Relaxed structures from a DFT study of a free-standing (111) film of 10 cation layers cut from polar orthorhombic (Pca21) HfO2; polar axis c, with 4 H2O taken up on each face and 1 × (H⁺ taken off on the positive face and H⁺ added on the negative face) per 45 Å² cell

They can include metastable forms, forms that only their symmetry keeps from distorting, and reference structures, such as a clean host or a free molecule. Many lattices were held, and may come from another functional. Learned potentials proposed many of the starting structures, and made any amorphous part.

A film (16 H, 40 Hf and 88 O atoms), relaxed in r2SCAN+rVV10:
144
Lattice="7.1084 0 0 3.5377 6.319 0 0 0 47.7" pbc="T T F"
H 2.914 5.077 6.991
H 4.866 1.708 7.125
O 3.379 4.354 7.427
H 7.816 3.154 7.539
H 2.312 3.306 7.496
H 5.809 4.85 7.523
O 5.68 1.786 7.636
O 1.53 2.67 7.749
H 5.853 2.801 7.708
H 0.609 0.46 7.887
O 6.341 4.206 8.002
O 0.982 0.135 8.716
O 8.667 5.689 8.928
O 3.653 2.543 9.264
Hf 3.411 4.691 9.515
Hf 5.224 1.257 9.808
Hf 1.842 1.736 9.796
O 6.909 2.464 9.924
Hf 7.139 4.568 9.904
O 3.312 0.268 10.436
O 8.995 3.72 10.598
O 5.099 4.523 10.669
O 9.985 6.302 10.974
O 1.597 1.432 11.826
O 4.634 1.989 11.765
O 7.192 4.605 12.115
Hf 3.44 0.448 12.567
Hf 5.321 3.687 12.618
Hf 7.113 0.237 12.838
Hf 8.759 3.34 12.772
O 3.347 4.439 12.897
O 6.907 2.28 13.363
O 5.406 5.73 13.515
O 5.132 0.137 13.649
O 2.822 1.989 13.926
O 5.121 3.401 14.735
O 8.143 4.023 14.694
O 7.195 0.286 15.085
Hf 6.97 2.446 15.485
Hf 8.876 5.684 15.602
Hf 5.191 5.321 15.673
O 3.343 0.123 15.818
Hf 3.55 2.238 15.793
O 3.334 4.278 16.301
O 5.406 1.408 16.465
O 1.555 2.16 16.589
O 6.354 3.988 16.855
O 4.577 6.017 17.625
O 8.656 5.4 17.691
O 3.623 2.285 18.02
Hf 3.405 4.449 18.428
Hf 1.759 1.361 18.531
Hf 5.188 1.004 18.624
Hf 7.083 4.236 18.726
O 6.877 2.125 18.763
O 6.869 6.278 19.241
O 8.944 3.409 19.402
O 5.093 4.156 19.528
O 9.899 5.99 19.795
O 1.547 1.081 20.628
O 4.576 1.699 20.566
O 7.159 4.285 20.957
Hf 3.402 0.129 21.367
Hf 5.297 3.362 21.472
Hf 8.726 3.005 21.558
O 3.307 4.125 21.7
Hf 3.513 6.236 21.667
O 6.869 1.96 22.18
O 5.372 5.408 22.342
O 8.63 6.157 22.466
O 2.788 1.672 22.733
O 8.111 3.7 23.504
O 5.084 3.082 23.567
O 3.587 6.286 23.896
Hf 6.939 2.13 24.305
Hf 8.833 5.362 24.411
Hf 5.154 5.005 24.498
Hf 3.512 1.918 24.606
O 6.843 6.126 24.639
O 3.297 3.96 25.118
O 5.371 1.09 25.281
O 1.52 1.839 25.405
O 6.324 3.672 25.673
O 4.542 5.7 26.443
O 8.619 5.082 26.506
O 3.586 1.968 26.836
Hf 3.369 4.131 27.245
Hf 1.724 1.046 27.347
Hf 5.154 0.686 27.438
Hf 7.045 3.916 27.545
O 6.843 1.807 27.576
O 6.833 5.96 28.057
O 1.799 3.092 28.221
O 5.055 3.84 28.35
O 9.866 5.673 28.608
O 1.511 0.768 29.444
O 4.545 1.382 29.381
O 7.119 3.964 29.776
Hf 6.902 6.129 30.176
Hf 5.259 3.044 30.302
Hf 1.578 2.687 30.377
O 3.268 3.808 30.525
Hf 3.483 5.922 30.48
O 6.833 1.638 31.009
O 5.335 5.097 31.159
O 8.595 5.83 31.265
O 2.773 1.359 31.538
O 8.068 3.369 32.326
O 5.068 2.78 32.402
O 3.551 5.976 32.707
Hf 6.91 1.811 33.148
Hf 8.798 5.045 33.193
Hf 5.111 4.705 33.338
Hf 3.476 1.59 33.408
O 6.812 5.797 33.432
O 3.239 3.634 33.887
O 5.32 0.758 34.078
O 1.516 1.479 34.216
O 6.282 3.372 34.527
O 8.593 4.76 35.292
O 4.432 5.391 35.282
O 3.628 1.723 35.692
Hf 3.266 3.789 35.99
Hf 5.073 0.316 36.216
Hf 1.69 0.759 36.215
O 6.719 1.495 36.378
Hf 7.01 3.629 36.387
O 6.738 5.707 36.748
O 1.699 2.78 36.865
O 4.975 3.602 37.329
O 9.712 5.224 37.47
H 4.994 4.404 37.872
H 3.291 5.715 37.968
H 4.812 2.134 38.226
O 1.175 0.351 38.277
O 4.852 1.153 38.296
H 0.601 1.07 38.574
H 8.341 3.871 38.643
O 7.38 3.764 38.738
H 4.171 0.791 38.909
H 2.235 0.065 39.214
H 7.074 4.597 39.173
O 6.613 6.134 39.786
H 6.388 6.273 40.709

A film (16 H, 40 Hf and 88 O atoms), relaxed in r2SCAN+rVV10:
144
Lattice="7.1084 0 0 3.5377 6.319 0 0 0 47.7" pbc="T T F"
H 2.92 5.065 7.011
H 4.871 1.695 7.147
O 3.384 4.342 7.447
H 2.316 3.295 7.517
H 5.806 4.837 7.546
H 7.819 3.144 7.559
O 5.685 1.775 7.659
H 5.857 2.79 7.73
O 1.532 2.66 7.771
H 0.608 0.45 7.909
O 6.342 4.196 8.023
O 0.983 0.125 8.737
O 8.671 5.677 8.948
O 3.657 2.531 9.284
Hf 3.414 4.679 9.535
Hf 5.228 1.245 9.828
Hf 1.846 1.724 9.817
O 6.912 2.453 9.945
Hf 7.143 4.556 9.924
O 3.316 0.256 10.455
O 8.999 3.708 10.618
O 5.102 4.512 10.689
O 9.987 6.29 10.995
O 1.601 1.419 11.846
O 4.637 1.977 11.784
O 7.196 4.593 12.135
Hf 3.444 0.436 12.587
Hf 5.325 3.675 12.637
Hf 8.763 3.328 12.791
Hf 7.118 0.225 12.857
O 3.35 4.427 12.917
O 6.911 2.268 13.381
O 5.411 5.717 13.534
O 5.136 0.126 13.668
O 2.824 1.977 13.945
O 8.146 4.011 14.712
O 5.125 3.388 14.753
O 7.2 0.274 15.103
Hf 6.975 2.434 15.503
Hf 8.881 5.671 15.62
Hf 5.195 5.308 15.692
O 3.348 0.111 15.837
Hf 3.555 2.226 15.812
O 3.339 4.266 16.319
O 5.411 1.395 16.482
O 1.559 2.149 16.607
O 6.358 3.975 16.873
O 4.581 6.005 17.642
O 8.662 5.387 17.708
O 3.628 2.273 18.037
Hf 3.411 4.436 18.446
Hf 1.764 1.349 18.548
Hf 5.194 0.992 18.641
Hf 7.089 4.223 18.742
O 6.883 2.113 18.781
O 6.875 6.265 19.256
O 8.95 3.395 19.419
O 5.099 4.145 19.545
O 9.903 5.977 19.812
O 1.553 1.067 20.643
O 4.58 1.687 20.582
O 7.165 4.273 20.972
Hf 3.408 0.116 21.382
Hf 5.304 3.349 21.488
Hf 8.732 2.991 21.574
O 3.313 4.111 21.718
Hf 3.519 6.222 21.684
O 6.875 1.946 22.194
O 5.379 5.394 22.358
O 8.635 6.145 22.482
O 2.792 1.657 22.749
O 8.116 3.687 23.518
O 5.09 3.067 23.582
O 3.595 6.273 23.912
Hf 6.946 2.116 24.32
Hf 8.84 5.348 24.426
Hf 5.161 4.99 24.513
Hf 3.519 1.904 24.619
O 6.85 6.112 24.656
O 3.304 3.946 25.132
O 5.379 1.075 25.294
O 1.527 1.826 25.419
O 6.33 3.657 25.687
O 8.627 5.066 26.52
O 4.548 5.686 26.456
O 3.594 1.953 26.848
Hf 3.376 4.116 27.258
Hf 1.732 1.03 27.36
Hf 5.161 0.672 27.451
O 6.85 1.792 27.59
Hf 7.054 3.902 27.558
O 6.841 5.945 28.069
O 1.807 3.076 28.234
O 5.064 3.826 28.361
O 9.87 5.657 28.622
O 4.551 1.368 29.393
O 1.517 0.75 29.455
O 7.128 3.95 29.789
Hf 6.911 6.113 30.19
Hf 5.267 3.031 30.309
Hf 1.587 2.671 30.387
O 3.277 3.792 30.533
Hf 3.488 5.904 30.494
O 6.84 1.624 31.016
O 5.342 5.081 31.174
O 8.603 5.818 31.284
O 2.778 1.343 31.547
O 8.088 3.354 32.336
O 5.075 2.769 32.411
O 3.558 5.957 32.723
Hf 6.915 1.799 33.145
Hf 8.806 5.03 33.223
Hf 3.491 1.577 33.413
Hf 5.118 4.69 33.353
O 6.819 5.784 33.446
O 3.25 3.616 33.906
O 5.332 0.758 34.09
O 1.513 1.451 34.222
O 6.321 3.355 34.525
O 8.624 4.766 35.322
O 4.424 5.37 35.315
O 3.6 1.691 35.659
Hf 3.288 3.757 36.018
Hf 5.072 0.333 36.249
Hf 1.693 0.758 36.188
O 6.763 1.447 36.433
Hf 7.012 3.629 36.396
O 6.738 5.7 36.7
O 1.707 2.766 36.932
O 5.013 3.509 37.218
O 9.801 5.227 37.551
H 4.872 2.673 37.741
O 4.693 1.123 38.238
H 9.217 4.819 38.207
H 4.025 5.865 38.191
O 1.25 0.182 38.375
H 3.835 0.86 38.583
O 7.236 4.103 38.737
H 6.503 4.736 38.787
H 0.775 0.887 38.865
H 5.771 1.428 39.223
H 6.982 3.308 39.267
O 6.586 1.746 39.777
H 6.429 1.494 40.689

A film (16 H, 40 Hf and 88 O atoms), relaxed in r2SCAN+rVV10:
144
Lattice="7.1084 0 0 3.5377 6.319 0 0 0 47.6" pbc="T T F"
H 4.895 1.699 7.002
H 9.771 5.107 7.009
H 2.562 3.565 7.322
O 3.251 4.377 7.251
H 7.819 2.907 7.398
O 5.696 1.819 7.524
H 5.787 4.961 7.468
H 5.82 2.844 7.605
O 1.576 2.625 7.716
H 0.545 0.503 7.815
O 6.235 4.255 7.943
O 0.928 0.119 8.615
O 8.683 5.695 8.805
O 3.696 2.597 9.163
Hf 3.422 4.702 9.469
Hf 1.854 1.763 9.641
Hf 5.232 1.271 9.705
O 6.899 2.483 9.835
Hf 7.147 4.576 9.789
O 3.32 0.288 10.293
O 9.003 3.724 10.503
O 5.098 4.57 10.601
O 9.952 6.295 10.886
O 1.59 1.426 11.705
O 4.629 2.004 11.655
O 7.2 4.618 12
Hf 3.438 0.455 12.443
Hf 5.329 3.694 12.523
Hf 7.122 0.242 12.74
Hf 8.76 3.335 12.662
O 3.347 4.444 12.8
O 6.908 2.287 13.255
O 5.416 5.733 13.416
O 5.126 0.153 13.544
O 2.819 1.988 13.815
O 5.121 3.403 14.63
O 8.139 4.028 14.583
O 7.196 0.291 14.975
Hf 6.971 2.451 15.38
Hf 8.873 5.688 15.489
Hf 5.191 5.325 15.569
O 3.342 0.129 15.72
Hf 3.55 2.241 15.682
O 3.334 4.282 16.191
O 5.407 1.411 16.356
O 1.555 2.166 16.481
O 6.354 3.991 16.748
O 4.574 6.022 17.517
O 8.657 5.402 17.581
O 3.623 2.289 17.909
Hf 3.405 4.452 18.319
Hf 1.76 1.365 18.422
Hf 5.189 1.007 18.514
Hf 7.084 4.239 18.618
O 6.878 2.128 18.654
O 6.869 6.281 19.131
O 8.945 3.411 19.294
O 5.093 4.161 19.419
O 9.896 5.993 19.687
O 1.546 1.083 20.518
O 4.574 1.702 20.456
O 7.159 4.288 20.847
Hf 3.402 0.131 21.257
Hf 8.726 3.006 21.449
Hf 5.297 3.364 21.362
O 3.306 4.127 21.592
Hf 3.513 6.238 21.558
O 6.868 1.961 22.069
O 5.372 5.41 22.232
O 8.629 6.16 22.357
O 2.787 1.673 22.624
O 8.11 3.702 23.394
O 5.083 3.082 23.456
O 3.587 6.287 23.787
Hf 6.939 2.131 24.195
Hf 8.833 5.363 24.302
Hf 5.154 5.005 24.388
Hf 3.512 1.919 24.495
O 6.842 6.126 24.53
O 3.297 3.96 25.008
O 5.371 1.09 25.17
O 1.52 1.84 25.294
O 6.323 3.671 25.562
O 4.541 5.7 26.332
O 8.619 5.081 26.396
O 3.586 1.967 26.724
Hf 3.368 4.13 27.135
Hf 1.724 1.045 27.236
Hf 5.153 0.686 27.327
Hf 7.045 3.915 27.434
O 6.843 1.806 27.465
O 6.832 5.959 27.945
O 1.799 3.091 28.111
O 5.055 3.839 28.239
O 9.865 5.672 28.498
O 1.51 0.766 29.333
O 4.543 1.381 29.27
O 7.118 3.962 29.665
Hf 6.901 6.127 30.064
Hf 5.258 3.042 30.191
Hf 1.576 2.685 30.265
O 3.267 3.806 30.415
Hf 3.482 5.92 30.369
O 6.832 1.635 30.899
O 5.334 5.095 31.047
O 8.594 5.827 31.153
O 2.772 1.357 31.427
O 8.067 3.367 32.214
O 5.067 2.778 32.291
O 3.549 5.973 32.597
Hf 6.909 1.808 33.037
Hf 8.797 5.043 33.082
Hf 5.11 4.703 33.227
Hf 3.475 1.587 33.295
O 6.811 5.795 33.321
O 3.237 3.632 33.775
O 5.318 0.756 33.966
O 1.515 1.476 34.104
O 6.281 3.369 34.416
O 8.592 4.757 35.18
O 4.43 5.389 35.17
O 3.627 1.721 35.58
Hf 3.264 3.786 35.879
Hf 5.072 0.314 36.105
Hf 1.689 0.757 36.102
O 6.717 1.492 36.266
Hf 7.009 3.627 36.276
O 6.737 5.705 36.635
O 1.698 2.777 36.753
O 4.973 3.599 37.219
O 9.71 5.221 37.359
H 4.992 4.402 37.761
H 3.289 5.712 37.857
H 4.81 2.132 38.114
O 1.173 0.349 38.165
O 4.85 1.151 38.185
H 0.599 1.068 38.461
H 8.342 3.877 38.527
O 7.381 3.767 38.622
H 4.168 0.79 38.798
H 2.232 0.064 39.103
H 7.073 4.598 39.058
O 6.609 6.135 39.675
H 6.385 6.273 40.598

A film (16 H, 40 Hf and 88 O atoms), relaxed in r2SCAN+rVV10:
144
Lattice="7.1084 0 0 3.5377 6.319 0 0 0 47.5" pbc="T T F"
H 2.907 5.08 6.999
H 4.858 1.712 7.132
O 3.374 4.357 7.433
H 7.812 3.154 7.544
H 2.308 3.308 7.501
H 5.805 4.853 7.53
O 5.674 1.789 7.641
H 5.847 2.803 7.713
O 1.525 2.671 7.754
H 0.607 0.461 7.892
O 6.335 4.209 8.01
O 0.977 0.138 8.722
O 8.663 5.691 8.934
O 3.649 2.546 9.27
Hf 3.407 4.693 9.521
Hf 5.22 1.259 9.813
Hf 1.838 1.738 9.803
O 6.904 2.467 9.929
Hf 7.135 4.571 9.91
O 3.308 0.27 10.441
O 8.99 3.722 10.604
O 5.094 4.525 10.676
O 9.98 6.305 10.98
O 1.593 1.435 11.833
O 4.63 1.991 11.77
O 7.187 4.607 12.121
Hf 3.436 0.451 12.573
Hf 5.316 3.69 12.624
Hf 7.109 0.24 12.844
Hf 8.754 3.343 12.778
O 3.342 4.442 12.903
O 6.902 2.283 13.37
O 5.402 5.733 13.521
O 5.127 0.139 13.655
O 2.817 1.992 13.932
O 5.116 3.404 14.741
O 8.138 4.026 14.7
O 7.191 0.289 15.091
Hf 6.965 2.449 15.492
Hf 8.871 5.687 15.608
Hf 5.186 5.323 15.679
O 3.338 0.126 15.824
Hf 3.545 2.241 15.799
O 3.329 4.281 16.308
O 5.401 1.411 16.471
O 1.55 2.163 16.595
O 6.35 3.991 16.861
O 4.573 6.02 17.632
O 8.652 5.404 17.698
O 3.618 2.288 18.027
Hf 3.401 4.452 18.435
Hf 1.754 1.365 18.538
Hf 5.184 1.008 18.631
Hf 7.078 4.239 18.732
O 6.873 2.128 18.769
O 6.865 6.281 19.249
O 8.939 3.412 19.409
O 5.088 4.16 19.536
O 9.894 5.994 19.802
O 1.542 1.085 20.635
O 4.571 1.703 20.573
O 7.154 4.289 20.964
Hf 3.398 0.133 21.374
Hf 5.293 3.366 21.48
Hf 8.721 3.008 21.566
O 3.302 4.128 21.708
Hf 3.508 6.24 21.675
O 6.864 1.963 22.187
O 5.368 5.412 22.35
O 8.625 6.16 22.474
O 2.784 1.675 22.741
O 8.107 3.704 23.512
O 5.079 3.085 23.575
O 3.583 6.29 23.904
Hf 6.935 2.134 24.312
Hf 8.829 5.366 24.42
Hf 5.149 5.008 24.507
Hf 3.507 1.922 24.613
O 6.838 6.129 24.647
O 3.293 3.964 25.127
O 5.367 1.093 25.288
O 1.516 1.843 25.413
O 6.319 3.675 25.681
O 8.615 5.085 26.515
O 4.538 5.704 26.451
O 3.582 1.971 26.843
Hf 3.365 4.135 27.254
Hf 5.149 0.69 27.446
Hf 1.72 1.049 27.356
O 6.839 1.81 27.584
Hf 7.041 3.92 27.554
O 6.829 5.964 28.065
O 1.795 3.096 28.23
O 5.051 3.844 28.359
O 9.861 5.677 28.617
O 4.54 1.386 29.39
O 1.507 0.771 29.452
O 7.115 3.967 29.786
Hf 6.898 6.132 30.185
Hf 5.254 3.048 30.311
Hf 1.573 2.691 30.385
O 3.263 3.811 30.533
Hf 3.477 5.924 30.488
O 6.829 1.64 31.017
O 5.33 5.101 31.168
O 8.591 5.836 31.276
O 2.767 1.362 31.547
O 8.066 3.373 32.336
O 5.063 2.787 32.41
O 3.545 5.974 32.718
Hf 6.906 1.811 33.151
Hf 8.794 5.048 33.208
Hf 5.107 4.708 33.349
Hf 3.466 1.593 33.418
O 6.81 5.796 33.444
O 3.239 3.634 33.904
O 5.315 0.772 34.088
O 1.503 1.474 34.219
O 6.276 3.359 34.545
O 8.613 4.791 35.303
O 4.429 5.394 35.298
O 3.608 1.715 35.69
Hf 3.273 3.798 36.006
Hf 5.051 0.32 36.219
Hf 1.68 0.764 36.23
Hf 6.983 3.625 36.405
O 6.71 1.458 36.46
O 6.721 5.676 36.723
O 1.682 2.816 36.804
O 4.955 3.519 37.345
O 9.722 5.251 37.527
H 3.244 5.77 38.049
H 4.947 4.093 38.14
H 4.666 2.079 38.15
O 4.528 1.107 38.304
O 1.532 0.664 38.366
H 3.573 0.968 38.466
H 1.059 1.445 38.68
O 7.428 3.722 38.739
H 8.265 4.218 38.691
H 6.782 4.245 39.267
H 5.177 5.85 39.262
O 5.29 4.914 39.7
H 4.764 4.876 40.501
